Simulation summary

tetragonal Ti2Co2Pd [P4/mbm] was studied in HSE12s, where its DOS within ~0.2 eV of EF equals 0.711 states/eV per atom.
Within DFT (PBEsol), the (11-20) face of hexagonal Zr2VC [P6_3/mmc] (8.0 Å thick layer) is found to have a DOS within ~0.2 eV of EF of 0.943 states/eV per atom.
The (010) face of orthorhombic Ti3Sn (5.2 Å thick layer) was studied in DFT (PBEsol), where its DOS within ~0.2 eV of EF equals 1.844 states/eV per atom.
Within DFT (PBEsol), the (100) face of tetragonal Sr2Pt4Si3 [I-4m2] (4.1 Å thick layer) is found to have a DOS within ~0.2 eV of EF of 0.526 states/eV per atom.
Within hybrid DFT (HSE06), monoclinic Ca2Pd6Sb [C2/m] is found to have a DOS within ~0.2 eV of EF of 0.376 states/eV per atom.
Within HISS, trigonal CoAu2AgIn [P3m1] is found to have a DOS within ~0.2 eV of EF of 0.254 states/eV per atom, a spin polarization near EF of -5.48 % and a maximum local spin moment of 2.000 Bohr magnetons.
Within DFT (r2SCAN), a (100)-oriented slab of LaPdGaAl2 (~9 Å thick ({100} of the parent tetragonal lattice), outermost Al replaced by Si) is found to have a DOS within ~0.2 eV of EF of 0.488 states/eV per atom.
Within HSE12s, tetragonal Hf2RuSi2 [P4/mbm] is found to have a DOS within ~0.2 eV of EF of 0.266 states/eV per atom.
Within DFT (PBEsol), the (101) face of tetragonal V3Rh2 [I4/mmm] (8.6 Å thick layer) is found to have a DOS within ~0.2 eV of EF of 1.189 states/eV per atom.
The (11-20) face of rhombohedral SrIrZn2 [R-3m] (10.7 Å thick layer) was studied in DFT-LDA, where its DOS within ~0.2 eV of EF equals 0.565 states/eV per atom.
The (101) face of tetragonal W4Rh5Zn [P4/mmm] (10.9 Å thick layer) was studied in DFT (PBEsol), where its DOS within ~0.2 eV of EF equals 0.715 states/eV per atom.
tetragonal CaCo2Si2 [I4/mmm] was studied in DFT-LDA, where its DOS within ~0.2 eV of EF equals 0.433 states/eV per atom.
Within r2SCAN+SOC, the (11-20) face of hexagonal LaAg2Sn [P6_3/mmc] (11.9 Å thick layer) is found to have a DOS within ~0.2 eV of EF of 0.632 states/eV per atom.
The (110) face of tetragonal Au5Ag4Ge [P4/mmm] (8.2 Å thick layer) was studied in r2SCAN+rVV10, where its DOS within ~0.2 eV of EF equals 0.325 states/eV per atom.
rhombohedral BaRhZn2 [R3m] was studied in hybrid DFT (HSE06), where its DOS within ~0.2 eV of EF equals 0.376 states/eV per atom and its average band velocity magnitude at EF equals 5.094 10⁵ m/s.
Within r2SCAN-L, monoclinic Ni7In3 [C2/m] (remark: doubtful: the average over energy may be far from the value at the Fermi level itself, and can even change the other way) is found to have a DOS within ~0.2 eV of EF of 0.763 states/eV per atom.
cubic Cu3Sn [Pm-3m] was studied in r2SCAN+SOC, where its DOS within ~0.2 eV of EF equals 0.266 states/eV per atom and its average band velocity magnitude at EF equals 11.27 10⁵ m/s.
Within r2SCAN+SOC, the (110) face of tetragonal Ti5WRu4 [P4/mmm] (8.6 Å thick layer) is found to have a DOS within ~0.2 eV of EF of 0.819 states/eV per atom.
The (100) face of tetragonal Pt2CuGa [I4/mmm] (6.0 Å thick layer) was studied in HISS+SOC, where its DOS within ~0.2 eV of EF equals 0.242 states/eV per atom.
Within hybrid DFT (HSE06), hexagonal TaWGe [P-62m] is found to have a DOS within ~0.2 eV of EF of 0.231 states/eV per atom.
The (11-20) surface of Ta2MoCrN4 [P-6m2] (5.7 Å film) was studied in DFT (PBEsol) (remark: doubtful), where its DOS within ~0.2 eV of EF equals 0.457 states/eV per atom and its spin polarization near EF equals -13.41 %.
Within MS1, cubic ZrCu2Zn [Fm-3m] is found to have a DOS within ~0.2 eV of EF of 0.319 states/eV per atom and an average band velocity magnitude at EF of 5.975 10⁵ m/s.
Within hybrid DFT (HSE06), the (10-11) surface of In8GaSn6 [R-3] (13.6 Å film) is found to have a DOS within ~0.2 eV of EF of 0.382 states/eV per atom.
Within DFT-LDA, the (10-10) face of kotulskite (PdTe) [P6_3/mmc] (7.2 Å thick layer) (remark: doubtful) is found to have a DOS within ~0.2 eV of EF of 0.537 states/eV per atom.